First-principles data

Crystal  Case  Theory  Wiberg bond index (WBI) for the Ge-O bond to the departing group  IAO atomic charge at the Ge centre [e]  Intrinsic atomic orbital (IAO) charge of the departing oxygen [e]
third transition state in the aqueous cleavage of the Ge-O bond of GeF3-OSiH3 (a cluster model of SiGe's oxide) by HF  3 further explicit waters, etchant at 1 mol/L, associative path; at this point: H transfer  ωB97M-V/SMD//B3LYP-D4  0.48  1.86  -0.88